Calculated properties

Compound  Functional  Shortest bond from adsorbate Ta to surface N [Å]  Shortest bond from adsorbate Ta to surface Ta [Å]  Shortest bond from adsorbate Br to surface Ta [Å]  Longest Ta-Br bond length within the adsorbate [Å]
TaBr2 adsorbed on the N termination of epsilon-TaN(10-11)  rev-vdW-DF2  1.95  2.75  2.66  2.62